First-principles data

Ni2 Si2 Ti1 (I4/mmm, no. 139) by MACE-MPA-0 (machine-learned potential) -> elastic constant C44 89.66 GPa, Poisson's ratio (Hill average) 0.292, longitudinal speed of sound in a polycrystal 6.985 km/s, transverse speed of sound in a polycrystal 3.788 km/s, elastic Debye temperature 533.5 K